Crystal; Symmetry; System; Functional; Remark; Result
yttrium copper oxide YCuO3; Pbcm, orthorhombic; mercury substitutional on copper (Hg_Cu), on 1 of 8 sublattice sites; GGA-PBEsol; -; "net spin moment of the cell 1 μB; largest spin moment on one atom 0.209 μB"
intermetallic Ba4SrAu(110) surface; P2_1/m, monoclinic; 10.6 Å thick layer; MS0; doubtful: it includes the strain energy of another functional's geometry; surface energy 0.29 J/m2
Sr3La3ScSe8; R-3m; neutral Se vacancy (5-fold site), 30-atom cell, from the pure elements; PET-OMat-S (machine-learned potential); -; formation energy 4.48 eV
Mn5ZnGa2; I4/mmm; -; PBEsol+DMFT; -; "largest lasting moment of a d shell in the paramagnet 2.402 μB; largest instantaneous moment of a d shell 2.901 μB"